r²SCAN predicts that Sc$_{5}$HfAl$_{4}$ (P4/mmm) has a density of states at the Fermi level of 0.63 per eV per atom.
r²SCAN predicts that Ca$_{3}$Au$_{8}$Bi (P3m1) has a density of states at the Fermi level of 0.31 per eV per atom.